Sr(0001) deposited on SrO(100) | r2SCAN+rVV10 (remark: this method failed a lab check: work of separation) | work of separation (WoS): 0.459 J m⁻²
beta-lanthanum | r2SCAN | bulk modulus B0: 22 GPa [experiment: bulk modulus = 23.1 GPa (fcc)]
(1 0 5)-oriented T2-Ta5SiB2 surface | r2SCAN | specific surface energy: 3.31 J m⁻²
BaPdS2(110) deposited on CuInS2(101) | r2SCAN+rVV10 | work of separation (WoS): 0.658 J m⁻² | minimum atom–atom distance between film and substrate: 2.63 angstrom | dipole potential step across the interface: -2.22 eV
Fm-3m Ca(111) on Pm-3m AuZn(111) | r2SCAN+rVV10 | work of separation (WoS): 2.52 J m⁻² | minimum atom–atom distance between film and substrate: 2.75 angstrom | work function difference (film minus the substrate): -1.43 eV
ZrAl3 (P63/mmc) | r2SCAN | modulus of rigidity: 53 GPa | elastic modulus: 137 GPa [experiment: ZrAl3 (phase not stated): Young's modulus = 196 GPa (phase of the measured sample not explicitly stated)]
P-3m1 MgBr2(0001) on F-43m GaN(100) | r2SCAN+rVV10 with HSE06 band edges | VBM of the film relative to the substrate: -3.16 eV | CBM of the film relative to the substrate: -0.707 eV
HfTa3Ni2 (P6/mmm) | r2SCAN | total magnetic moment per atom: 0.00 μ_B/atom
LiCl(100) deposited on HfO2(010) [Pbca] | r2SCAN+rVV10 | work of separation (WoS): 1.30 J m⁻² | minimum atom–atom distance between film and substrate: 1.85 angstrom | dipole potential step across the interface: -1.46 eV
ScTi3V4W4B8C4 (Pmm2, orthorhombic) | r2SCAN | total magnetic moment per atom: 0.00 μ_B/atom
P-3c1 Mg4Nb2O9(0001) on P63/mmc BN(0001) | r2SCAN+rVV10 with HSE06 band edges | VBM of the film relative to the substrate: 1.30 eV | CBM of the film relative to the substrate: 1.03 eV
Au(001) on TeO2(101) | r2SCAN+rVV10 (remark: this method failed a lab check: a work of adhesion's change between two substrates) | interfacial cleavage energy: 0.600 J m⁻² | work of adhesion (capped at twice the metal surface energy): 0.602 J m⁻² | equilibrium contact angle: 125 deg
IrO2(110) deposited on CaSc2O4(001) | r2SCAN+rVV10 | minimum atom–atom distance between film and substrate: 2.04 angstrom | dipole potential step across the interface: 1.00 eV
In0.375Ga0.625As0.375Sb0.625/In0.5Al0.5As0.5625Sb0.4375 heterostructure on GaSb(001) | HSE06 + spin-orbit coupling | CBM of the second layer relative to the first layer: 0.367 eV | VBM of the first layer relative to the second layer: 0.339 eV | calculated Eg(first layer): 0.284 eV | calculated Eg(second layer): 0.990 eV
CrSi2(10-10) deposited on rhombohedral GeTe(11-20) | r2SCAN+rVV10 | minimum atom–atom distance between film and substrate: 2.45 angstrom
Mo(111) deposited on Sb2Se3(100) | r2SCAN+rVV10 | minimum atom–atom distance between film and substrate: 2.45 angstrom | dipole potential step across the interface: -0.953 eV
HfS3 on HfSeS | r2SCAN+rVV10 | Eb: 15.1 meV/Å² | d_int: 3.36 angstrom | interlayer dipole step: -0.0750 eV
LiF(100) deposited on ScNiSb(110), lattice match 3 | r2SCAN+rVV10 with HSE06 band edges | VBM of the film relative to the substrate: -7.17 eV | CBM of the film relative to the substrate: 4.31 eV
Pnma SrHfO3(001) on Pnnm RuSb2(110), fit 2 | r2SCAN+rVV10 with HSE06 band edges | VBM of the film relative to the substrate: -3.42 eV | CBM of the film relative to the substrate: 1.80 eV
P-3m1 ZrS2(0001) on Pmn21 AgCd2GaS4(110) | r2SCAN+rVV10 | work of separation (WoS): 0.237 J m⁻² | minimum atom–atom distance between film and substrate: 2.85 angstrom | dipole potential step across the interface: -0.147 eV
In0.1875Ga0.8125As0.6875Sb0.3125/Al0.625In0.375As heterostructure on InP(001) | HSE06 + spin-orbit coupling | CBM of the second layer relative to the first layer: 0.450 eV | VBM of the first layer relative to the second layer: 0.591 eV | calculated Eg(first layer): 0.569 eV | calculated Eg(second layer): 1.61 eV
Pt(100) deposited on monoclinic HfO2(111), lattice match 2 | r2SCAN+rVV10 (remark: this method failed a lab check: work of separation) | work of separation (WoS): 1.45 J m⁻²
SnSe(100) [Pnma] deposited on Ge(111) | r2SCAN+rVV10 | work of separation (WoS): 0.849 J m⁻² | minimum atom–atom distance between film and substrate: 2.47 angstrom | dipole potential step across the interface: -0.965 eV
InP0.75As0.25/Ga0.75Al0.25Sb heterostructure on Ga0.75Al0.25Sb(001) | HSE06 + spin-orbit coupling | CBM of the second layer relative to the first layer: 0.720 eV | VBM of the first layer relative to the second layer: -0.588 eV | calculated Eg(first layer): 0.740 eV | calculated Eg(second layer): 0.872 eV